Simulation summary

single germanium vacancy near the boundary between SiO$_2$ and (001) Si$_{0.5}$Ge$_{0.5}$ pseudomorphically strained to silicon, 9.1 Å into the Si0.5Ge0.5 from interface 2, at a site bonded to 2 Ge + 2 Si by r2SCAN meta-GGA (remark: one site in one model; shallow levels aren't counted; a nearby site is lower; a lower state of another sort isn't counted) → energetically favoured charge state with E$_F$ at the top of the Si$_{0.5}$Ge$_{0.5}$ valence band -1 e, lowest-energy charge state with the Fermi level at the Si$_{0.5}$Ge$_{0.5}$ CBM -2 e